{"formula": "C54 TiSi2(001) with one adsorbed Ru atom per cell", "case": "157 Å² surface cell, with a the shortest axis and c the longest", "xc": "r2SCAN meta-GGA", "remark": "not checked against measurements; the bare face reconstructs in this cell; includes a change of the whole surface's reconstruction", "share of surface-reflected electrons that conserve k∥": 0.31, "probability of electron reflection into another band": 0.52}
{"formula": "pristine molybdenum (110) substrate", "case": "O atom (in C10H14CuO4; bonded to C, and to Mo of the surface) of the adsorbed product of the step Cu(acac)2 → Cu(acac)* + acac*, coverage 0.89 per nm²", "xc": "RPBE ΔSCF on r²SCAN+rVV10 geometries", "remark": "not checked against measurements; the product may have lower forms", "oxygen 1s core-electron binding energy shift (ΔCEBE) from O bonded to 2 H in gaseous H2O, after addition of the work function of the surface without adsorbate [eV]": -4.65}